Simulation summary

Crystal & Case & Theory & Remark & log10 of an upper bound on the high-pressure rate constant in s⁻¹ at 200 °C & log10 of an upper bound on the high-pressure rate constant in s⁻¹ at 300 °C & log10 of an upper bound on the high-pressure rate constant in s⁻¹ at 400 °C \\
\hline
the gas-phase reaction Zn(OtBu)2 → Zn(OtBu) + OtBu & - & a collision-limit estimate on CCSD(T)//PBE0-D3(BJ) & not checked against measurements & -22.4 & -15.0 & -9.8 \\
gas-phase reaction AlH2Me → AlHMe + H & - & a collision-limit estimate on ωB97M-V//PBE0-D3(BJ) & not checked against measurements & -22.8 & -15.8 & -10.9 \\
the gas-phase reaction CdEt2 → CdEt + Et & - & a collision-limit estimate on ωB97M-V//PBE0-D3(BJ) & not checked against measurements & -6.4 & -1.8 & 1.3 \\
gas-phase reaction Zr(NMe2)2 → Zr(NMe2) + NMe2 & - & a collision-limit estimate on r²SCAN-D4//PBE0-D3(BJ) & not checked against measurements; a ground state's spin is unsure & -21.5 & -14.4 & -9.4 \\
gas-phase reaction SnH3(OSiMe3) → SnH3 + OSiMe3 & - & a collision-limit estimate on PBE0-D3(BJ) & not checked against measurements & -23.7 & -16.4 & -11.3 \\
gas-phase reaction Co(CO)3 → Co(CO)2 + CO & - & a collision-limit estimate on PBE0-D3(BJ) & not checked against measurements & 2.3 & 4.9 & 6.7 \\
the gas-phase reaction TiCl4(PMe3) → TiCl4 + PMe3 & - & a collision-limit estimate on CCSD(T)//PBE0-D3(BJ) & not checked against measurements & 9.5 & 11.0 & 12.1 \\
gas-phase reaction BiMe2(OMe) → BiMe2 + OMe & - & a collision-limit estimate on PBE0-D3(BJ) & not checked against measurements & -7.4 & -2.9 & 0.3 \\
gas-phase reaction [InCl2I]2 → 2 InCl2I & - & a collision-limit estimate on ωB97M(2)//PBE0-D3(BJ) & not checked against measurements & 5.2 & 7.6 & 9.4 \\
gas-phase reaction TaCl5(PMe3) → TaCl5 + PMe3 & - & a collision-limit estimate on ωB97M(2)//PBE0-D3(BJ) & not checked against measurements & 2.9 & 5.5 & 7.4 \\
gas-phase reaction Fe(cod)(CO)3 → Fe(cod)(CO)2 + CO & cod: 1,5-cyclooctadiene & a collision-limit estimate on PBE0-D3(BJ) & not checked against measurements & 5.6 & 7.9 & 9.5 \\
gas-phase reaction Zr(NMe2)3(OEt) → Zr(NMe2)2(OEt) + NMe2 & - & a collision-limit estimate on ωB97M(2)//PBE0-D3(BJ) & not checked against measurements & -21.3 & -14.2 & -9.3 \\
gas-phase reaction SbMe2(OH) → SbMe2 + OH & - & a collision-limit estimate on ωB97M(2)//PBE0-D3(BJ) & not checked against measurements & -21.3 & -14.6 & -9.8 \\
gas-phase reaction NI3 → NI2 + I & - & a collision-limit estimate on ωB97M(2)//PBE0-D3(BJ) & not checked against measurements & 5.3 & 7.3 & 8.7 \\
gas-phase reaction La(iBu)3 → La(iBu)2 + iBu & - & a collision-limit estimate on CCSD(T)//PBE0-D3(BJ) & not checked against measurements; the program warned about an electronic state & -9.8 & -4.3 & -0.5 \\
gas-phase reaction Cu(acac)(thf) → Cu(acac) + THF & acac: acetylacetonato, thf: tetrahydrofuran & a collision-limit estimate on ωB97M-V//PBE0-D3(BJ) & not checked against measurements & 9.0 & 10.6 & 11.7 \\